Calculated properties

HSE06 gives Ba2Ag2S2Se (C2/m, monoclinic) a volume of 29 Å³ per atom. WC predicts that Cs2CaI4 (I4/mmm, tetragonal) has a volume of 49 Å³ per atom. r2SCAN predicts that Y3AlSe2 (Immm, orthorhombic) has a volume of 25 Å³ per atom. r2SCAN predicts that BaCu2Si (Pmmn, orthorhombic) has a volume of 21 Å³ per atom.